formula & space group & method & calculated band-gap energy (incl. SOC) [eV] \\
\hline
ordered Sn$_{2.5}$Ge$_{0.5}$Sb$_{2}$ & I4/mmm & DFT-HSE06 & 0.00 \\